First-principles data

C5 Mo2 Si3 (No. 8) was studied in HISS, where its density of electronic states g(E) within roughly 0.4 eV on either side of the Fermi level equals 0.146 states/eV per atom.
Within r2SCAN meta-GGA, Mg2 S2 Te3 Zn3 (11-20) (No. 160) (8.4 Å film) is found to have an E$_{vac}$ − E$_{CBM}$ of 3.24 eV.